Simulation summary

Crystal, System, Method, Result
the gas-phase abstraction MoBr4 + SiCl3 → MoBr3 + SiBrCl3, -, ωB97X-D3(BJ), r(Mo–Br) of the reacting bond in the first reactant 2.36 Å; BO_Mayer(Mo–Br) of the reacting bond in reactant 1 1.17; q_Hirshfeld(Mo) in the first reactant 0.49 e
MoBr4···N2H4 precursor complex on the gas-phase protolysis pathway to Mo(NH2NH)Br3 + HBr, triplet electronic state, ωB97X-D3(BJ), scissile Mo–Br bond distance 2.40 Å; Mo-Br MBO (bond broken on reaction) 1.07; scissile H–N bond distance 1.02 Å; H-N MBO (bond broken on reaction) 0.98; r_Mo–N (bond formed during the reaction) 2.26 Å; Mayer bond order (MBO) of the Mo–N bond created during the reaction 0.50